HSE06 on r²SCAN geometries predicts that an O atom (bonded to 3 In; 2.63 Å from the defect) at an O vacancy holding one H (charge +1; as H on metal; the missing O was bonded to 4 In; nearest metals In at 2.2 Å, In at 2.2 Å, In at 2.5 Å, In at 3.1 Å and Zn at 3.4 Å) in amorphous In-Ga-Zn-O (In:Ga:Zn = 10:1:1) (remark: such values missed their lab check; a learned potential made the glass) has a ¹⁷O QCC (C_Q) of 4.68 MHz.
r²SCAN+rVV10 predicts that SiMe3(OMe) adsorbed on bare Ru(0001) (coverage 0.99 per nm², intact) has an E<sub>def</sub>(surface) of 0.07 eV, a molecular deformation energy on adsorption of 0.13 eV, an interaction energy of the deformed adsorbate and surface of -1.24 eV and a nonlocal correlation contribution to the adsorption energy (dispersion) of -0.62 eV.
r²SCAN with semicore states predicts that an O atom (bonded to 1 In, 2 Ga and 1 Zn at 1.92 to 2.19 Å) in amorphous In-Ga-Zn-O (In:Ga:Zn = 2:2:1) (defect-free, quenched sample 3) (remark: such values missed their lab check; a learned potential made the glass) has a ¹⁷O QCC (C_Q) of 2.22 MHz.
DFT (PBEsol) gives Lu-doped wurtzite GaN with Lu on 16.7% of cation sites (stress-free, one quasi-random Ga40Lu8N48 cell, lowest unconstrained path found for polarization reversal in 48 formula units) (remark: not checked against measurements) a ΔE<sub>sw</sub> (switching barrier) of 93.4 meV per formula unit.
r²SCAN+rVV10 predicts that single Pd atom on free-standing graphene with a C monovacancy whose 3 edge atoms are substituted by N (where it lands) (remark: this method missed its lab check) has an atom–sheet distance, measured from the sheet's mid-plane of 1.62 Å.
harmonic transition-state theory on RPBE//rev-vdW-DF2 predicts that the ligand-dissociation step Rh(cyclo[CCHCHCHCH])(C<sub>2</sub>H<sub>4</sub>)<sub>2</sub>* ⟶ Rh(C<sub>2</sub>H<sub>4</sub>)<sub>2</sub>* + cyclo[CCHCHCHCH]* at the Rh(211) surface (remark: a pose with a barely broken bond is lower; no saddle, and the path may rise further) has a log10 of the reverse rate constant in s⁻¹ at 300 °C, per site at unit coverages of 7.3.
LC-ωPBE-D3(BJ)/SMD//B3LYP-D4 gives Si–N bond cleavage by H<sub>3</sub>PO<sub>4</sub> together with H<sub>3</sub>O⁺ in the silicon nitride cluster model SiF<sub>3</sub>-NHSiH<sub>3</sub> in aqueous solution (3 further explicit waters, etchant at 1 mol/L, its parts already together, associative path) (remark: this method missed its lab check; ωB97M-V's Si-N barriers are far below those from measured etch rates) an overall free-energy barrier ΔG‡ (25 °C, largest climb from the reactants or any earlier minimum) of 59.1 kJ/mol and a decadic logarithm of the Eyring–Polanyi rate per bond in s⁻¹ at 25 °C with the pre-formed etchant complex at 1 mol dm⁻³ of 2.4.
rev-vdW-DF2 predicts that a vacancy of Se beside a vacancy of Se in the same plane in free-standing monolayer 1T-ZrSe2 (remark: a further charge may be stable) has a favoured charge state q for E<sub>F</sub> in the middle of the gap of 1 e.
LDA on r²SCAN+rVV10 geometries predicts that the (10-10)-oriented 180° domain wall in Al<sub>0.667</sub>Mg<sub>0.222</sub>Ta<sub>0.111</sub>N with the wurtzite structure (the zigzag inversion boundary IDB*, one random arrangement of 216 sites) (remark: not checked against measurements; the walls aren't all flat) has a wall energy of 205 mJ/m² and a mean energy barrier for one-step propagation of a planar domain wall of 300 mJ/m².
harmonic transition-state theory on rev-vdW-DF2 gives the reaction Ti(CH3CH(CH2)CH3)F3* → Ti(CH3C(CH2)CH3)F3* + H* on Al-terminated γ-TiAl(110) (remark: this method missed its lab check on barriers; the barrier may be too low, as DFT didn't follow the whole path) a log₁₀ of the forward rate constant k<sub>f</sub> (s⁻¹) at 200 °C of 8.7, a log₁₀ of the forward rate constant k<sub>f</sub> (s⁻¹) at 300 °C of 9.5, a log₁₀ of the forward rate constant k<sub>f</sub> (s⁻¹) at 400 °C of 10.1 and a log10 of the reverse rate constant in s⁻¹ at 300 °C, per site at unit coverages of 9.8.
r2SCAN meta-GGA predicts that the complex formed by an interstitial fluorine atom and a substitutional nitrogen atom (F<sub>i</sub>–N<sub>Si</sub>) in diamond cubic Si (charge 0, C1 but nearly Cs symmetry, local vibrational mode: the 2nd highest of 3) has an isotopic shift in harmonic frequency on replacing the defect's ¹⁴N with ¹⁵N of -18.2 cm-1.
ωB97X-D3(BJ) predicts that gaseous Ru(NH2NH)(C2H5)(CO)2 has a dipole moment μ of 4.06 D.
optB88-vdW on rev-vdW-DF2 geometries gives an ordered monolayer of the sulfonic acid C12H26O3S (R-SO3H → RSO3* + H*, R = dodecyl, H* on a surface anion) on bare monoclinic HfO2(-111) (2.29 molecules per nm², 1 per cell) (remark: not checked against measurements) an average reaction energy per adsorbate (uncoated surface and gas as reference, negative = favourable) of -4.59 eV.
r²SCAN on r²SCAN+rVV10 geometries gives an S atom (bonded to 2 H, and to 2 Ru of the surface) of intact adsorbed H2S on clean RuAl(110) surface (coverage 1.00 per nm²) (remark: at best metastable, as a reacted form is lower) a Bader charge on S in the ground state of -0.04 e, a final-state partial charge on S from Bader analysis, including the charge of the core hole of -0.32 e and a ΔN<sub>Bader</sub> of the adsorbate (core-hole state minus ground state, overestimates charge transfer) of 0.84.
r²SCAN+rVV10 predicts that (0001)-oriented wurtzite AlN between shorted (111)-oriented rhodium electrodes (8 cation planes thick, fcc Rh strained to fit the film, abrupt single-domain model) (remark: not checked against measurements) has a polarisation perpendicular to the film for its central atomic structure at E = 0, relative to the h-BN-like layered phase of 134.9 μC/cm², an electric displacement D at the film center of 134.7 μC/cm², an out-of-plane strain at the film center relative to bulk with the same in-plane lattice parameters of -0.1 % and an avg. out-of-plane polar cation–anion offset (bulk) of 0.59 Å.
ωB97M-V//ωB97X-D3(BJ) predicts that the gas-phase dissociative electron attachment e⁻ + SnMe3Et → SnMe3⁻ + C2H5 (remark: not checked against measurements) has a thermochemical threshold at 0 K of 1.23 eV.
r²SCAN with HSE06 band edges gives an interstitial copper atom (Cu<sub>i</sub>) in tetragonal PbTiO<sub>3</sub> in P4mm (in the growth that favours it most, with chemical potentials relative to the elements of 0 eV for Cu) (remark: a lower state may be missing; not checked against measurements) a defect formation energy of the +3 charge state for E<sub>F</sub> at the valence band edge of -1.70 eV, a defect formation energy of the +2 charge state for E<sub>F</sub> at the valence band edge of -1.21 eV, a defect formation energy of the +1 charge state for E<sub>F</sub> at the valence band edge of 0.43 eV and a formation energy for E<sub>F</sub> in the middle of the band gap of 1.85 eV.
r2SCAN meta-GGA predicts that decohesion at a (0001) layer of interstitial hydrogen atoms in SiC in P6<sub>3</sub>mc (4H polytype, 24.4 H per nm² or 2 per primitive cell of the plane, neutral cell, cut between atomic planes 1.89 Å apart, with Si outermost on one side and C on the other, with H on the relaxed surface after cleaving, on the side cut with Si outermost) has a H Bader charge of -0.66 e, a closest H-Si contact of 1.49 Å and a signed perpendicular distance Δz of H above the outermost atom of the host of 1.49 Å.
r²SCAN with semicore states gives an O atom (bonded to 1 In, 1 Ga and 1 Zn at 1.91 to 2.08 Å) in amorphous In-Ga-Zn-O (In:Ga:Zn = 5:1:6) (defect-free, quenched sample 2) (remark: such values missed their lab check; a learned potential made the glass) a ¹⁷O QCC (C_Q) of -3.39 MHz.
optB86b-vdW on r²SCAN geometries predicts that vacancy-assisted copper migration in Ti<sub>5</sub>Si<sub>3</sub> in P6<sub>3</sub>/mcm (on Ti's site, paired with a vacancy of Ti) (remark: not checked against measurements) has a solute–vacancy binding enthalpy at 0 K (positive when the pair is bound) of 0.11 eV.
r²SCAN+rVV10 predicts that a reconstruction of the F-bearing fluorinated (10-10) face of hexagonal wurtzite ZnO, after HF adsorption (4.5 molecules nm⁻²) (1.34 nm² cell) (remark: a rebuilt layer, which a real surface needn't reach) has a ⟨q<sub>Bader</sub>⟩, added H, CN_O = 1 of 0.62 e and a mean H-O bond distance for added H coordinated to 1 O of 0.968 Å.
r²SCAN-D4//ωB97X-D3(BJ) gives the gas-phase dissociative electron attachment e⁻ + SiH3(iPr) → SiH2(iPr) + H⁻ (remark: not checked against measurements) a thermochemical threshold at 0 K of 3.06 eV.
r²SCAN-D4/SMD//B3LYP-D4 predicts that the aqueous cleavage of the Sn-O bond of Sn(CH3)(OH)2-OSn(OH)2CH3 (a cluster model of a tin-oxo resist) by F⁻ (3 further explicit waters, etchant at 1 mol/L, a path on which the metal first binds the new group) (remark: this method missed its lab check; in ωB97M-V/SMD it lies below a neighboring minimum, so is no barrier from that side; includes the metal's uptake of water; the metal may hold too few waters; forms with a further bridge, which can be much lower, were left out) has a G<sub>rel</sub> of the 1st TS (forming Sn–F bond, 25 °C, zero at separated reactants) of 10.1 kJ/mol.
scalar-relativistic MP2 gives the krypton–tellurium neutral-atom pair in isolation (lowest electronic state found, relative to the separate atoms) (remark: not checked against measurements) a pair potential V(r) at r = 0.9 Å of 362.5 eV, a pair potential V(r) at r = 1 Å of 236.0 eV, a pair potential V(r) at r = 1.1 Å of 158.9 eV, a pair potential V(r) at r = 1.2 Å of 109.1 eV, a pair potential V(r) at r = 1.3 Å of 75.44 eV and a pair potential V(r) at r = 1.4 Å of 52.11 eV.